1. tetragonal MnPtNi2 (space group I-4m2, tetragonal), substitutional Zn impurity at the Mn site, 1-in-8 replacement: DFT-PBEsol (remark: doubtful) net spin magnetization integrated over the cell 1.502 μB
2. trigonal Cs2LaLuS4 (space group P-3m1, trigonal), neutral H at an interstitial site, 32-atom host supercell: DFT-PBEsol (remark: doubtful: the cell isn't fully relaxed) net spin magnetization integrated over the cell 0.558 μB, largest local spin magnetic moment μ_spin 0.040 μB
3. monoclinic Al7P2As5 (space group Cm, monoclinic), neutral vacant As site (site 3 of 5), vs. pure elements, 42 atoms/cell: SevenNet-l3i5+D3(BJ) (machine-learned potential) formation energy 3.51 eV
4. trigonal WMoC (space group P-3m1, trigonal): MACE-MPA-0 (machine-learned potential) atomic volume 12.5 Å³/atom
5. orthorhombic NbPtGe (space group Pnma, orthorhombic): MACE-MPA-0 (machine-learned potential) E_form -0.57 eV atom⁻¹
6. tetragonal BeO (beryllia) (space group P4_2/mnm, tetragonal), substitutional As impurity at the Be site, 1-in-16 replacement: DFT-r2SCAN substitution energy 9.67 eV
7. tetragonal Mg4AgIn5 (space group P4/mmm, tetragonal): HSE03 electronic density of states near the Fermi level (within about 0.2 eV) 0.310 states/eV per atom
8. rhombohedral CaPd4In2Sn (space group R-3m, rhombohedral): DFT-HSE06 electronic density of states near the Fermi level (within about 0.4 eV) 0.279 states/eV per atom
9. tetragonal ZrScTi2Ni8Al4 (space group I4/mmm, tetragonal): DFT-r2SCAN atomic volume 13.2 Å³/atom
10. ScGe2 (space group P21/m): optPBE-vdW electronic density of states near the Fermi level (within about 0.4 eV) 0.441 states/eV per atom
11. tetragonal La2H5(110) surface (space group I4_1/amd, tetragonal), thickness t = 5.8 Å: DFT-HSE06 calculated band gap E_g 0.00 eV
12. CuC3NH4I, neutral N vacancy in a sheet, 40-atom cell: HISS calculated max. energy gap near E_F 1.390 eV, calculated HOMO-LUMO energy gap ΔE_HL 1.089 eV, net spin magnetization integrated over the cell 1 μB, largest local spin magnetic moment μ_spin 0.200 μB
13. CuAl2-type iron digermanide, substitutional Ta impurity at the Ge site, 1-in-16 replacement: AM05 electronic density of states near the Fermi level (within about 0.4 eV) 0.607 states/eV per atom, degree of spin polarisation around E_F -25.49 %, net spin magnetization integrated over the cell 9.002 μB, largest local spin magnetic moment μ_spin 1.410 μB
14. orthorhombic FeAg3F7 (space group Cmmm, orthorhombic), substitutional Br impurity at the F site (2-fold site), 3.57% Br doping: DFT-HSE06 (remark: not the ground state; doubtful: the cell isn't fully relaxed) electronic density of states near the Fermi level (within about 0.4 eV) 0.010 states/eV per atom, net spin magnetization integrated over the cell 16 μB, largest local spin magnetic moment μ_spin 4.247 μB
15. CuO (space group P42/mmc), Pd substituting for Cu, 25% Pd: BEEF-vdW electronic density of states near the Fermi level (within about 0.4 eV) 0.559 states/eV per atom
16. monoclinic Bi2Te2Se(010) surface (space group P2_1/m, monoclinic), thickness t = 6.5 Å: DFT (LDA) (remark: doubtful: the cell's symmetry or starting geometry may have kept it from a lower structure) ionisation energy 5.01 eV